Simulation summary

ReS4W (P-6m2) by rev-vdW-DF2 -> density of states within about 0.2 eV of the Fermi level 0.610 states/eV per atom
SnSi5Ge6 (Pmm2), -0.75% uniaxial strain along [010] by GFN1-xTB (tight binding) -> energy relative to the unstrained cell 0.399 meV/atom, uniaxial stress, positive in tension -0.739 GPa
Ag3Cu3Sn2 (Pm), uniaxially strained by +2% along [001], zero transverse strain by PBE -> density of states within about 0.2 eV of the Fermi level 0.292 states/eV per atom, uniaxial stress, positive in tension 2.097 GPa
MoP3TaW (P3m1) by PET-OMat-S (machine-learned potential) -> formation energy -0.66 eV per atom